SnMoSSe3 in #8, sheet, 1 layer
functional: PBE+D3(BJ)
work function φ: 5.31 eV

tantalum digermanide, (0001) film, about 9 Å thick
functional: DFT-PBEsol
work function φ: 4.41 eV

intermetallic Sc2Pt in #62, (001) facet, 12.4 Å film
functional: DFT-PBE
work function φ: 3.11 eV

AuCuCd2Pb2 in F222, (110) surface, 4.8 Å film
functional: revPBE+D3(BJ)
work function φ: 4.06 eV

tantalum gallium carbide Ta2GaC, (10-10) film, about 8 Å thick (on the ordered crystal's own axes)
functional: DFT-PBE
work function φ: 4.26 eV

lithium silicide Li2Si in #166, (11-20) facet, 6.5 Å film
functional: DFT-PBEsol
work function φ: 3.57 eV

PdTeSe in #12, (001) facet, 17.3 Å film
functional: DFT-PBE
work function φ: 4.69 eV

intermetallic W2Mo in #69, (010) facet, 4.5 Å film
functional: DFT-PBE
work function φ: 4.54 eV

phi-AgIn2, (101) facet, 8.9 Å film
functional: PW91
work function φ: 3.96 eV

GeBi2Te4 in #160, sheet, 2 layers
functional: DFT (LDA)
remark: doubtful
work function φ: 5.46 eV

tetragonal BaNi2As2 in I4/mmm, (100) surface, 12.2 Å film
functional: DFT-PBEsol
work function φ: 3.69 eV

intermetallic RhCuAl2 in #123, (110) facet, 8.4 Å film
functional: rVV10
work function φ: 4.82 eV

Ag in Fm-3m, (111) surface, 18.7 Å film
functional: PBE+D3
work function φ: 4.44 eV
measured: work function = 4.6 eV (single crystal, (111) face, UPS secondary electron cutoff)

V2B3 in Cmcm, (001) surface, 7.5 Å film
functional: DFT-PBE
work function φ: 4.70 eV

TiTaRu2 in P4/mmm, (110) surface, 4.4 Å film
functional: DFT (LDA)
work function φ: 4.30 eV

PtCu2 in P21/m, (010) surface, 4.0 Å film
functional: DFT-PBEsol
work function φ: 4.90 eV

fcc indium metal, (111) facet, 8.3 Å film
functional: DFT (LDA)
work function φ: 4.13 eV
measured: In (I4/mmm): work function = 4.2 eV (clean surface in vacuum)

ordered GaP0.5Sb0.5 in #160, (11-20) facet, 6.1 Å film
functional: DFT-PBE
work function φ: 4.87 eV

lutetium nickel borocarbide in #139, (100) facet, 6.9 Å film
functional: AM05
work function φ: 3.98 eV

ε-iron monosilicide in #198, (001) facet, 15.6 Å film
functional: DFT-PBE
remark: doubtful
work function φ: 4.56 eV

wolfram, (001) film, about 14 Å thick
functional: DFT (LDA)
work function φ: 4.42 eV

hafnium vanadium oxide HfVO4 in #113, (100) facet, 9.3 Å film
functional: WC
remark: doubtful
work function φ: 4.99 eV

Cr2Se2Te in R3m, sheet, 3 layers
functional: rev-vdW-DF2
remark: doubtful
work function φ: 5.44 eV

Ti3CN2 in #164, (10-10) facet, 5.2 Å film
functional: DFT (r2SCAN)
work function φ: 3.89 eV